LiCuO in I4/mmm, tetragonal, temperature: 300, carriers: holes, doping: 19
functional: r2SCAN's bands with HSE06's correction to the gap (with spin-orbit coupling)
calculated energy gap including spin-orbit interaction: 2.42 eV

SrCaSi(102) in Pnma, orthorhombic
functional: DFT-r2SCAN
E_surf: 0.79 J/m^2

Na3AgSn2O6 in C2/m, monoclinic
functional: r2SCANh
static dielectric constant κ: 12.1

Bi2FeS4 in Pnma, orthorhombic
functional: DFT-r2SCAN
mass per unit volume: 6.24 g cm⁻³
energy above the convex hull of competing phases: 67 meV per atom
cohesive energy: 3.40 eV atom⁻¹

Ca2BeN2(100) in P21/c, monoclinic
functional: DFT-r2SCAN
E_surf: 0.92 J/m^2

KSn3As3 in Pnma, orthorhombic
functional: DFT-HSE06
calculated minimum direct band gap: 1.11 eV

Fe3C in P6322
functional: r2SCAN+DMFT at 600 K with a fixed double counting
relative change in ρ at one-tenth of the assumed scattering rate: 8 %
DMFT power factor in the paramagnetic state at 600 K: 0.0 μW/(cm K²)
electronic contribution to the thermal conductivity of the paramagnetic phase at 600 K (DMFT): 15.7 W/(m·K)

AgZn2GaTe4 in Cm, monoclinic
functional: r2SCAN+rVV10
shear modulus: 20 GPa
tensile modulus: 52 GPa

Ge5Te6 in R-3m, rhombohedral, temperature: 300, grain: 20
functional: Boltzmann equation in PET-MAD, on a structure that the potential relaxed and DFT didn't
average phonon linewidth-to-frequency ratio at room temperature from the Boltzmann transport equation with a machine-learned interatomic potential: 1.99 %
off-diagonal share of the lattice thermal conductivity at room temperature in an MLIP-based BTE calculation: 10.54 %
Γ_4ph/Γ_total of heat-carrying modes (300 K, BTE, ML potential): 14.0 %
mean free path above which phonons carry half of the heat at room temperature (Boltzmann transport, machine-learned potential): 14.2 nm

La2NiTiO6 in P21/c
functional: r2SCAN+U
percentage of the positive CTE contribution offset by negative-Grüneisen modes at room temperature (r2SCAN+U): 0.00 %
mean linear CTE at room temperature (r2SCAN+U, full QHA): 8.0 10⁻⁶/K

Cu2HgSiTe2Se2 in Fmm2, orthorhombic
functional: DFT-r2SCAN
bulk modulus B: 57 GPa

Ni2Ge in P63/mmc
functional: DFT-r2SCAN
V/N: 11.5 Å³/atom